Calculated properties

O$_{4}$PtSn in No. 12, sheet, 2 layers
functional: HSE06+D3
ionization potential: 8.66 eV

C$_{4}$Hf$_{2}$NbW in No. 12, (0 1 0) slab, 4.7 Å film
functional: HSE06
remark: doubtful: it includes the strain energy of another functional's geometry
surface energy: 3.48 J/m²

Al$_{2}$NiPd$_{3}$Zr$_{2}$ in No. 156, neutral aluminum vacancy ($\mathrm{V_{Al}}$) (next to 3 Ni and 3 Pd), 32-atom cell
functional: r2SCAN
density of states within about 0.4 eV of the Fermi level: 0.562 states/eV per atom

Ba$_{2}$Bi$_{2}$SY$_{2}$ in No. 139
functional: PET-OMat-S (machine-learned potential)
lowest optical phonon at the zone centre (negative if imaginary): 41.95 cm⁻¹

2H-niobium diselenide in No. 194, substitutional phosphorus on the selenium site ($\mathrm{P_{Se}}$), 1 in 36
functional: r2SCAN+D3(BJ)
remark: doubtful: the cells may differ in a second way, such as a distortion that only some of them made, so their differences needn't come from the stated change
density of states within about 0.4 eV of the Fermi level: 0.571 states/eV per atom

Ti4InGeC2 in P-6m2
functional: SevenNet-0 (machine-learned potential)
lowest optical phonon at the zone centre (negative if imaginary): 66.23 cm⁻¹

AlGaS$_{2}$Se in No. 8, neutral aluminum vacancy ($\mathrm{V_{Al}}$), 30-atom cell, from the pure elements
functional: PET-OMat-S (machine-learned potential)
formation energy: 4.74 eV

AgInY$_{4}$ in No. 123, substitutional copper on the silver site ($\mathrm{Cu_{Ag}}$), 1 in 4
functional: PBEsol
substitution energy: 0.32 eV

GaP in P42/mnm
functional: PET-MAD-S 1.6 (machine-learned potential)
elastic constant C11: 75.21 GPa
elastic constant C12: 91.93 GPa
elastic constant C13: 46.23 GPa
elastic constant C33: 162.2 GPa
elastic constant C44: 38.42 GPa

HfN$_{6}$NbTi$_{4}$ in No. 6, neutral nitrogen vacancy ($\mathrm{V_{N}}$) (next to 1 Hf and 5 Ti), 24-atom cell, from the pure elements
functional: r2SCAN
formation energy: 3.02 eV

AlNiTi$_{2}$ in No. 139, (1 0 0) slab, 6.2 Å film
functional: r2SCAN
density of states within about 0.2 eV of the Fermi level: 1.119 states/eV per atom

Ru$_{2}$V$_{5}$ in No. 12, (0 0 1) slab, 13.1 Å film
functional: r2SCAN
density of states within about 0.2 eV of the Fermi level: 0.811 states/eV per atom

MoCr8, (101) film, about 8 Å thick ({310} on the underlying cubic axes), with V for the outermost Cr
functional: PBEsol
density of states within about 0.2 eV of the Fermi level: 0.899 states/eV per atom

As$_{2}$BaIr$_{2}$ in No. 139, (1 0 0) slab, 8.1 Å film
functional: LDA
remark: doubtful: it includes the strain energy of another functional's geometry
surface energy: 1.07 J/m²

Cl$_{4}$F$_{2}$Rb$_{2}$V in No. 12
functional: r2SCAN
largest spin moment on one atom: 0.799 μB

AgScZn$_{2}$ in No. 216, (1 1 0) slab, 11.3 Å film
functional: HSE03
work function: 3.99 eV

K2Na2PdPtAs4 in C2/m
functional: vdW-DF2
mean electron effective mass: 0.29 electron masses

As$_{2}$CsK$_{2}$Rb$_{3}$ in No. 156, substitutional strontium on the cesium site ($\mathrm{Sr_{Cs}}$), 1 in 4
functional: r2SCAN
lattice constant a: 5.919 Å
lattice constant c: 10.94 Å
mean distance from the doped site to its 11 nearest neighbours: 3.726 Å
change in volume per atom: -0.614 %

Al$_{3}$As$_{6}$Ga$_{5}$P$_{2}$ in No. 6, substitutional germanium on the gallium site ($\mathrm{Ge_{Ga}}$) (site 5 of 5), 1 in 10
functional: r2SCAN
calculated widest gap near the Fermi level: 0.558 eV
calculated gap between filled and empty levels: 0.000 eV

InCuFe2Se4 in I-42m, Hg substituting for In, 1 in 4
functional: r2SCAN
lattice constant a: 5.674 Å
lattice constant c: 11.63 Å
mean distance from the doped site to its 4 nearest neighbours: 2.659 Å
change in volume per atom: -0.296 %

LaOPTi in No. 129, substitutional yttrium on the lanthanum site ($\mathrm{Y_{La}}$), 1 in 8
functional: r2SCAN
lattice constant a: 4.086 Å
lattice constant c: 8.929 Å
mean distance from the doped site to its 4 nearest neighbours: 2.242 Å
change in volume per atom: -1.280 %

PtNi4 in I4/m, (110) surface, 8.0 Å film
functional: rMS-RPBEl
work function: 4.15 eV

TaNiCu in P-6m2, (11-20) surface, 10.3 Å film
functional: r2SCAN
surface energy: 2.61 J/m²

Pt$_{3}$RhSi$_{4}$Zr$_{2}$ in No. 115
functional: r2SCAN
lattice constant a: 3.865 Å
lattice constant c: 10.65 Å

AsNb$_{3}$P$_{2}$ in No. 43, (0 1 0) slab, 10.7 Å film
functional: r2SCAN
surface energy: 2.04 J/m²

Ca2CrTaO6 in C2/m, neutral Cr-on-Ca antisite, 40-atom cell, from the pure elements
functional: r2SCAN
remark: not the ground state
formation energy: 4.41 eV

scandium cobalt iron germanide ScCoFeGe2 in I-4m2, (100) surface plane, film thickness 5.8 Å
functional: LDA
work function: 4.26 eV

AsSbSr$_{3}$ in No. 59
functional: HLE17
hole mass (harmonic mean over directions): 1.044 m_e

CGe$_{5}$Si$_{2}$ in No. 35, neutral copper interstitial ($\mathrm{Cu_{i}}$), 32-atom cell
functional: HSE06
density of states within about 0.4 eV of the Fermi level: 0.096 states/eV per atom

Cu$_{2}$S$_{2}$SeSn in No. 36
functional: PBEsol
bulk modulus: 73 GPa

Se$_{6}$Sn$_{2}$Te, sheet
functional: LDA
ionization potential: 5.84 eV

Co$_{4}$Ga$_{3}$Mg in No. 166
functional: LDA
density of states within about 0.4 eV of the Fermi level: 0.550 states/eV per atom